H-capped 4H-SiC(000-1) with 6.1 H per nm² swapped for Br (one H on every top C before exchange), reaction H(surface) + 1/2 Br2(g) → Br(surface) + 1/2 H2(g), 0.98 nm² slab cell by HSE06//r2SCAN+rVV10 (remark: r2SCAN+rVV10 missed its lab check on metals; on the hexagonally stacked one of this polytype's two terraces) → mean reaction energy (from zero up to this coverage) 0.58 eV
CoSi2(111) (Si/Co/Si trilayer termination) + 3.6 I/nm² (adsorbed on the bare surface), reaction 1/2 I2(g) → I(surface), 1.10 nm² slab cell by RPBE//r2SCAN+rVV10 (remark: not checked against measurements) → mean reaction energy (from zero up to this coverage) -0.96 eV, mean reaction energy (from 0.9 per nm² up to this coverage) -0.95 eV
initially bare Rh(111), after adsorbing 12.1 O per nm², reaction O(g) → O(surface), 0.75 nm² cell by RPBE//r2SCAN+rVV10 (remark: r2SCAN+rVV10 missed its lab check; a rebuilt layer, which a real surface needn't reach; r2SCAN+rVV10's magnetism here may be an artefact) → mean reaction energy (from zero up to this coverage) -4.01 eV
initially bare α-Al2O3(1-102), after replacing 8.2 O per nm² by S, reaction O(surface) + H2S(g) → S(surface) + H2O(g), 1.22 nm² slab cell by HSE06//r2SCAN+rVV10 (remark: not checked against measurements; a rebuilt layer, which a real surface needn't reach) → mean reaction energy (from zero up to this coverage) 0.63 eV, mean reaction energy (from 6.6 per nm² up to this coverage) 0.67 eV
Ge(111):H with one H on every top-layer Ge atom, after uptake of 2.4 HCl per nm², reaction HCl(g) → HCl(surface, split or whole), 1.25 nm² slab cell by r2SCAN+rVV10 (remark: this method missed its lab check on metals; a rebuilt layer, which a real surface needn't reach) → mean reaction energy (from zero up to this coverage) -0.26 eV, mean reaction energy (from 1.6 per nm² up to this coverage) -0.54 eV
Si(111), with one F on each top Si atom, after adsorbing 3.5 F per nm², reaction HF(g) → F(surface) + 1/2 H2(g), 1.15 nm² cell by RPBE//r2SCAN+rVV10 (remark: r2SCAN+rVV10 missed its lab check on metals; a rebuilt layer, which a real surface needn't reach) → mean reaction energy (from zero up to this coverage) -0.68 eV
W(110) + 0.5 ML O (2×1, 3-fold hollow) + 3.5 F(ads) per nm², reaction 1/2 F2(g) → F(surface), 1.13 nm² slab cell by r2SCAN+rVV10 (remark: this method missed its lab check) → mean reaction energy (from zero up to this coverage) -4.08 eV